{"compound": "HfO2:Ca (Pca2₁, 6.25% cation-site substitution, 3.12% of O sites vacant for charge balance)", "system": "Hf30Ca2O62 SQS (one configuration), (001) film strained biaxially by +2%, collective polarization reversal, anions crossing the cation planes, Pbcm-mediated", "method": "r2SCAN+rVV10", "remark": "not checked against measurements", "barrier height for polarization switching [meV per formula unit]": 156.4, "energy of the polarization-reversed state with respect to the starting state, for a fixed dopant arrangement [meV per formula unit]": 0.0, "spontaneous polarisation along c, taken as half the switched charge [μC/cm2]": 66.9}
{"compound": "5L WSe2 (AbA/BcB/CaC/AcA/CaC)", "system": "stacking notation starts at the bottom, capitals mark anions", "method": "optB86b-vdW", "remark": "not checked against measurements; sensitive to the choice of valence shells", "interlayer binding energy per interface [meV Å⁻²]": 25.13}
{"compound": "β-Si3N4(0001) surface terminated with 6.0 OH and 6.0 NH per nm²", "system": "band of the antisymmetric deformation of CH3 bonded to N (mixed with the umbrella of CH3 bonded to N; 12 modes per cell) at the reacting site after the step O-H* + Hf(NMe2)4 → O-Hf(NMe2)3* + HNMe2, cell covering 1.5 square nanometres", "method": "PBEsol", "remark": "such values missed their lab check in r2SCAN+rVV10; the product may have lower forms", "harmonic vibrational frequency (intensity-weighted average) [1/cm]": 1413}
{"compound": "amorphous oxide of Ga and Zn in the atomic ratio 1:5", "system": "O atom (neighbours Ga at 1.83 Å (which has 3 O), Zn at 1.95 Å (4 O), Zn at 1.99 Å (4 O); 2.48 Å from the defect) at an O vacancy holding one H (charge 0; as H on metal; the missing O was bonded to 1 Ga and 2 Zn; nearest metals Zn at 1.8 Å, Zn at 2.1 Å, Zn at 2.7 Å, Ga at 2.7 Å and Zn at 2.8 Å)", "method": "HSE06 on r2SCAN geometries", "remark": "a learned potential made the glass; this form is never the stable one in HSE06", "s-projected atomic spin population (PAW sphere) [electrons]": 0.010, "α minus β p-electron population in the atom's PAW sphere [electrons]": 0.112}
{"compound": "non-crystalline In2O3", "system": "O atom (bonded to 3 In; 3.02 Å from the defect) at an O vacancy holding one H (charge +1; as H on metal; the missing O was bonded to 4 In; nearest metals In at 2.0 Å, In at 2.1 Å, In at 2.2 Å, In at 2.9 Å and In at 3.5 Å)", "method": "HSE06 on r2SCAN geometries", "remark": "such values missed their lab check; a learned potential made the glass", "¹⁷O C_Q [MHz]": 5.99}
{"compound": "hydroxylated m-HfO2(-111) with terminal and bridging OH coverages of 2.3 and 2.3 nm⁻²", "system": "C atom (in C9H23HfN3; bonded to 2 H, N and C; one of 2 alike) of the adsorbed product of the step O-Hf(NEtMe)3* + O → O-Hf(NEtMe)2(NMeCHMe)* + OH (earlier: Hf(NEtMe)4 binds at O-H and loses NEtMe as HNEtMe), θ = 0.76 nm⁻²", "method": "r2SCAN ΔSCF on r2SCAN+rVV10 geometries", "remark": "its lab check passed, but had no case like this; the product may have lower forms", "C 1s BE (vs. E_vac of the adsorbate-free surface, one-point calibration to experiment) [eV]": 290.37}
{"compound": "amorphous oxide of In and Zn in the atomic ratio 1:1", "system": "O atom (neighbours Zn at 1.93 Å (which has 4 O), Zn at 1.97 Å (4 O), In at 2.11 Å (6 O), Zn at 2.11 Å (4 O)), quenched structure 5, no defects, broadening of 1 eV, energy axis shifted so the ZnO peak matches experiment", "method": "LAK with a full core hole on r2SCAN geometries", "remark": "such values missed their lab check; a learned potential made the glass", "X-ray absorption onset E_onset at the O K edge (0.25 Mb criterion) [eV]": 532.10, "O K-edge XAS intensity-weighted average energy (IWAE, 528–548 eV) [eV]": 538.35, "O K-edge absorption peak energy (single peak) [eV]": 535.4}
{"compound": "reaction Ru(cymene)(chd)(g) + 2/3 O3(g) → Ru(s) + cyclo[C(C(CH2)(CH3))CHCHC(CH3)CHCH](g) + C6H6(g) + 2 H2O(g)", "system": "chd: 1,3-cyclohexadiene, cymene: p-cymene", "method": "ωB97M-V with measured sublimation enthalpies", "remark": "this method missed its lab check", "Δ_rH(298 K) [eV]": -6.23}
{"compound": "substitutional Mn on the Ru sublattice at the Σ7 (321)/[-111] STGB in CsCl-type RuAl", "system": "solute on the Ru site 1.2 Å away from the interface plane, boundary area of 1.00 nm² per solute atom", "method": "r2SCAN", "remark": "not checked against measurements", "bulk-to-segregation-site energy difference for the solute, substitutional in bulk RuAl as reference (negative = exothermic segregation) [eV]": -0.08}
{"compound": "α-quartz SiO2(0001) with 9.7 geminal SiOH/nm²", "system": "gain peak (mostly the O-H stretch of hydrogen-bonded OH bonded to Si; the higher in wavenumber of 2 such) in the infrared difference spectrum (after less before, reacting groups only, field normal to the surface, 20 cm-1 line width) of the step O-H* + SiMe3(NMe2) → O-SiMe3* + HNMe2, cell covering 1.4 square nanometres", "method": "r2SCAN+rVV10", "remark": "such values missed their lab check in r2SCAN+rVV10; the product may have lower forms", "vibrational frequency in the harmonic approximation [1/cm]": 3511}
{"compound": "activated complex of the bimolecular gas-phase abstraction in which SiHCl3 and GeH3 react to form SiHCl2 and GeH3Cl", "system": "reaction path with spin multiplicity 2", "method": "ωB97X-D3(BJ)", "magnitude of the imaginary vibrational frequency [1/cm]": 405, "length of the additional Si-Ge bond between the two reactants [Å]": 4.78, "Si-Ge Mayer bond order (extra bond between the reactants)": 0.15, "overall charge on the first reactant's atoms by Hirshfeld (stockholder) partitioning [e]": -0.12, "integrated spin density on the atoms of reactant 1": 0.62}
{"compound": "otherwise H-covered Si(110)", "system": "band of the antisymmetric deformation of GeH3 bonded to Ge (2 modes per cell) at the reacting site after the step GeH4(g) → GeH3* + H* (at two bonded surface atoms (bare Ge and bare Ge)), 1.3 nm² cell", "method": "r2SCAN+rVV10", "remark": "the product may have lower forms", "harmonic vibrational frequency (intensity-weighted average) [1/cm]": 876, "ω_harm (D in place of H) [1/cm]": 623}
{"compound": "amorphous oxide of In and Zn in the atomic ratio 5:1", "system": "O atom (neighbours Zn at 2.00 Å (which has 4 O), In at 2.11 Å (5 O), In at 2.19 Å (6 O), In at 2.41 Å (5 O); 3.24 Å from the defect) at an O vacancy (charge 0; the missing O was bonded to 3 In; nearest metals In at 1.7 Å, In at 1.8 Å, In at 2.1 Å, In at 3.5 Å and In at 3.8 Å), broadened by 1 eV, energy scale aligned to the experimental peak of ZnO", "method": "r2SCAN with half a core hole", "remark": "not checked against measurements; a learned potential made the glass; it may ionize in a larger cell", "O K-edge absorption cross section at the 1st of 4 peaks [Mb]": 0.98, "O K-edge XAS peak cross-section (peak 2 of 4) [Mb]": 0.85, "oxygen K-edge X-ray absorption cross section at peak 3 of 4 [Mb]": 0.78, "O K-edge absorption cross section at the 4th of 4 peaks [Mb]": 0.45}
{"compound": "aqueous cleavage of the Si-O bond of Si(CH3)2-O in the ring Si(CH3)2O(SiH2O) (a cluster model of a low-k organosilicate) by water (helped by H3PO4)", "system": "3 additional explicit water molecules, 1 M etchant, associative mechanism", "method": "ωB97M-V/SMD//B3LYP-D4", "remark": "this method missed its lab check", "gas-phase electronic contribution to the activation free energy at 25 °C [kJ mol⁻¹]": 14.7, "continuum solvation contribution to the Gibbs energy of activation at 25 °C [kJ mol⁻¹]": -31.3, "contribution of the zero-point energy change to the free energy of activation at 25 °C [kJ mol⁻¹]": 7.7, "thermal enthalpy component of the free energy barrier at 25 °C [kJ mol⁻¹]": -1.4, "−TΔS‡ at 25 °C [kJ mol⁻¹]": 57.1}
{"compound": "cubic strontium titanate", "system": "Se dopant on an O site", "method": "r2SCAN", "Q_Bader(Se), q = +4 [e]": 0.79, "Q_Bader(Se), q = +2 [e]": -0.17, "Q_Bader(Se), q = 0 [e]": -1.08}
{"compound": "uncovered, distorted (100) face of TaN in its cubic phase", "system": "surface N atom (bonded to 5 Ta, and to Mo of the adsorbate; 0.6 Å below the adsorbate-free surface's top heavy atom) beside the adsorbed product of the step MoO2Cl2 → MoO2Cl* + Cl*, θ = 0.65 nm⁻²", "method": "r2SCAN on r2SCAN+rVV10 geometries", "remark": "the thin slab distorts; the surface is metastable, as it has a lower form; the program warned about the relaxation's electronic state; the product may have lower forms", "Bader effective charge of nitrogen in the ground state [e]": -1.73, "N Bader charge (core-hole state, incl. hole charge) [e]": -1.45}
{"compound": "amorphous In-Ga oxide (In:Ga = 1:5)", "system": "Ga atom (bonded to 5 O at 1.84 to 1.92 Å), defect-free, quenched sample 7", "method": "r2SCAN", "remark": "such values missed their lab check; a learned potential made the glass", "⁷¹Ga C_Q [MHz]": 16.7, "EFG tensor asymmetry": 0.20}
{"compound": "reaction in which OH⁻ cleaves the Nb–N bond of NbO(OH)2-NHNbO(OH)2, a model fragment of an oxidised niobium nitride surface, in an aqueous medium", "system": "3 additional explicit water molecules, 1 M etchant, hydrolysis", "method": "LC-ωPBE-D3(BJ)/SMD//B3LYP-D4", "remark": "this method missed its lab check; the change with temperature is unreliable; the metal has fewer neighbors than in many solids, so may react far more easily than its film; the metal may hold too few waters; ωB97M-V's barriers on metals are below measured ones; forms with a further bridge, which can be much lower, were left out", "log10 of the Eyring rate constant per bond (s⁻¹) at 80 °C and 1 M etchant": 9.0}
{"compound": "monoclinic zirconia", "space_group": "P21/c, No. 14", "system": "C dopant on an O site, O site surrounded by 3 Zr atoms averaging 2.09 Å away, m_tot(q = +6) = 0 μB, m_tot(q = +5) = 1 μB", "method": "DD-r2SCAN", "remark": "it has rearranged away from the named sites; one charge is never the lowest (negative U); an unsure charge correction; the host also self-traps holes; such values missed their lab check", "E_em for hole capture at q = +5 (vertical, if radiative) [eV]": 1.09, "vertical photoionisation energy for hole release from charge state +6 [eV]": 4.90}
{"compound": "zincblende zinc selenide", "system": "Li dopant on a Zn site neighboring an Al dopant on a Zn site, charge 0, Cs symmetry, local vibrational mode: the highest of 6, mainly a stretch of Se-Li", "method": "r2SCAN", "vibrational frequency in the harmonic approximation [1/cm]": 394, "vibrational wavenumber in the harmonic approximation using a cell with 64 sites and a single k point [1/cm]": 406, "harmonic wavenumber ν̃ of the ⁶Li-labeled defect (⁶Li replacing ⁷Li) [1/cm]": 424}
{"compound": "short-circuited RhAl(110)/HfO2(001)/RhAl(110) capacitor with a ferroelectric Pca2_1 film", "system": "8-cation-layer monodomain film, abrupt interfaces, CsCl-type RhAl electrodes strained to match, cubic fluorite as the polarization reference", "method": "TASK on r2SCAN+rVV10 geometries", "remark": "not checked against measurements", "out-of-plane electric field in the film (negative when opposite to the polarization) [MV/cm]": 4.0}
{"compound": "AlSb", "space_group": "F-43m", "system": "in shear on (111) along [11-2], other stresses relaxed", "method": "HSE06 on r2SCAN geometries", "remark": "on a coarse k-mesh that may miss the band edges", "bandgap at the r2SCAN peak stress [eV]": 0.00}
{"compound": "amorphous oxide of Ga and Zn in the atomic ratio 2:1", "system": "O atom (bonded to 3 Ga at 1.83 to 1.99 Å), defect-free, melt-quenched sample 4", "method": "r2SCAN", "remark": "such values missed their lab check; a learned potential made the glass", "¹⁷O C_Q [MHz]": 5.58, "EFG tensor asymmetry": 0.16}
{"compound": "reaction Ti(N(CH3)2)3Cp(g) + 4 SiH3Cl(g) → TiSi2(s) + CpH(g) + 3 CH3NCH2(g) + 2 SiCl2(g) + 7 H2(g)", "method": "r2SCAN+rVV10//rev-vdW-DF2", "remark": "this method missed its lab check, putting depositions too far uphill", "ΔE_elec of reaction [eV]": 7.87, "thermodynamic driving force as ΔG of reaction at 200 °C, each gas at 1 bar [eV]": 2.02, "thermodynamic driving force as ΔG of reaction at 300 °C, each gas at 1 bar [eV]": 0.96, "thermodynamic driving force as ΔG of reaction at 400 °C, each gas at 1 bar [eV]": -0.10}